Calculated properties

La2Ni3IrP4 [P-4m2, tetragonal] by DFT (r2SCAN) -> La-site Vzz 2.02 ×10²¹ V/m², (Vxx − Vyy)/Vzz at the La site 0.97, abs(CQ) for La 10.1 MHz, maximum lanthanum nuclear quadrupole resonance (NQR) frequency 1.94 MHz
C2H6Cl4STe [P2_1/c, monoclinic] by r2SCAN+rVV10 -> Te-site Vzz 11.6 ×10²¹ V/m², (Vxx − Vyy)/Vzz at the Te site 0.55, S-site Vzz -15.8 ×10²¹ V/m², (Vxx − Vyy)/Vzz at the S site 0.83, abs(CQ) for S 26.4 MHz, maximum sulfur nuclear quadrupole resonance (NQR) frequency 14.7 MHz
PdGeS3 [Cmc21] by r2SCAN+rVV10 -> Ge-site Vzz -1.27 ×10²¹ V/m², (Vxx − Vyy)/Vzz at the Ge site 0.56, abs(CQ) for Ge 6.03 MHz, maximum germanium nuclear quadrupole resonance (NQR) frequency 0.978 MHz
WRuB [C2/m, monoclinic] by DFT (r2SCAN) -> W-site Vzz -10.1 ×10²¹ V/m², (Vxx − Vyy)/Vzz at the W site 0.70, Ru-site Vzz 5.01 ×10²¹ V/m², (Vxx − Vyy)/Vzz at the Ru site 0.90, abs(CQ) for Ru 55.7 MHz, maximum ruthenium nuclear quadrupole resonance (NQR) frequency 15.0 MHz
TiMoN [P4/nmm, tetragonal] by DFT (r2SCAN) -> Ti-site Vzz -2.07 ×10²¹ V/m², (Vxx − Vyy)/Vzz at the Ti site 0.00, abs(CQ) for Ti 12.4 MHz, maximum titanium nuclear quadrupole resonance (NQR) frequency 2.65 MHz, N-site Vzz -0.18 ×10²¹ V/m², (Vxx − Vyy)/Vzz at the N site 0.00
Ho3GaO6 [Cmc2_1, orthorhombic] by DFT (r2SCAN) -> Ga-site Vzz -4.80 ×10²¹ V/m², (Vxx − Vyy)/Vzz at the Ga site 0.25, abs(CQ) for Ga 19.9 MHz, maximum gallium nuclear quadrupole resonance (NQR) frequency 10.0 MHz
TaWMo2 [Immm, orthorhombic] by DFT (r2SCAN) -> Ta-site Vzz 4.95 ×10²¹ V/m², (Vxx − Vyy)/Vzz at the Ta site 0.05, abs(CQ) for Ta 380 MHz, maximum tantalum nuclear quadrupole resonance (NQR) frequency 81.3 MHz, W-site Vzz -2.62 ×10²¹ V/m², (Vxx − Vyy)/Vzz at the W site 0.83
Th(C2O4)2·2H2O [C2/c, monoclinic] by r2SCAN+rVV10 -> Th-site Vzz 15.7 ×10²¹ V/m², (Vxx − Vyy)/Vzz at the Th site 0.28, abs(CQ) for Th 1179 MHz, maximum thorium nuclear quadrupole resonance (NQR) frequency 348 MHz
Ba2Zn6Ge3 [P-62m, hexagonal] by DFT (r2SCAN) -> Ba-site Vzz 0.06 ×10²¹ V/m², (Vxx − Vyy)/Vzz at the Ba site 0.00, abs(CQ) for Ba 0.339 MHz, maximum barium nuclear quadrupole resonance (NQR) frequency 0.169 MHz, Ge-site Vzz -5.08 ×10²¹ V/m², (Vxx − Vyy)/Vzz at the Ge site 0.45
BaSnBi [Immm, orthorhombic] by r2SCAN+rVV10 -> Bi-site Vzz -64.2 ×10²¹ V/m², (Vxx − Vyy)/Vzz at the Bi site 0.05, abs(CQ) for Bi 655 MHz, maximum bismuth nuclear quadrupole resonance (NQR) frequency 109 MHz
Ba6RhPtAg2 [P21/c] by DFT (r2SCAN) -> Rh-site Vzz -0.92 ×10²¹ V/m², (Vxx − Vyy)/Vzz at the Rh site 0.83, Ag-site Vzz 2.79 ×10²¹ V/m², (Vxx − Vyy)/Vzz at the Ag site 0.39
YCrPaO6 [P312] by DFT (r2SCAN) -> O-site Vzz 4.96 ×10²¹ V/m², (Vxx − Vyy)/Vzz at the O site 0.23, abs(CQ) for O 3.07 MHz, maximum oxygen nuclear quadrupole resonance (NQR) frequency 0.912 MHz